First-principles data

Calculations on the reaction O-H* + Co(iPr-amd)2 → O-Co(iPr-amd)* + HiPr-amd (first ligand exchange; iPr-amd = N,N'-diisopropylacetamidinato) on α-cristobalite SiO$_2$(101) with 4.9 Q3 silanols (single Si-OH) per nm² (1.63 nm² cell) with r2SCAN+rVV10 yield a zero-point correction to the transition-state energy (relative to the separated reactants) of -0.02 eV and a zero-point correction to the reaction energy (from the separated reactants to the separated products) of 0.04 eV. With r2SCAN+rVV10, we obtain for the reaction Ge-Se + H2O → Ge-OH + H-Se of one molecule with one Ge-Se bond in amorphous GeSe2 (at one 2.41 Å bond picked for a low transition state, with the attacked Ge bonded to 4 Se, and the leaving Se to 2 Ge at an angle of 108° to the bond) (remark: a learned potential made the glass; the highest of 2 saddles) a zero-point correction to the transition-state energy (relative to the free gas and the empty glass) of 0.07 eV. Calculations on the reaction O-H* + In(NMe2)3 → O-In(NMe2)2* + HNMe2 (first ligand exchange) on hydroxylated β-Ga$_2$O$_3$(010) with a terminal-OH coverage of 5.8 per nm² and a bridging-OH coverage of 5.8 per nm² (1.37 nm² cell) with r2SCAN+rVV10 yield a zero-point correction to the transition-state energy (relative to the separated reactants) of -0.06 eV and a zero-point correction to the reaction energy (from the separated reactants to the separated products) of 0.02 eV. With r2SCAN+rVV10, we obtain for the reaction W-O + H2 → W-H + H-O of one molecule with one W-O bond in glassy WO$_3$ (at one 1.7 Å bond picked for a low product, with the attacked W bonded to 4 O, and the leaving O to 1 W) (remark: a learned potential made the glass; its cells are open ones, with large voids; reducing the cations instead may be far more favourable; the attacked bond doesn't fully break) a zero-point correction to the transition-state energy (relative to the free gas and the empty glass) of 0.10 eV. Calculations on the reaction AlCH3(g) + NH2* → NH(AlH(CH3))* (insertion in a surface bond) at a surface Al atom on H-terminated AlN(0001) apart from the reaction site (H on three top atoms in four, a neighbouring Al bears H, 1.00 nm² cell) with r2SCAN+rVV10 (remark: the surface rearranged as it relaxed) yield a zero-point correction to the transition-state energy (relative to the separated reactants) of -0.07 eV and a zero-point correction to the reaction energy (from the separated reactants to the product) of 0.00 eV.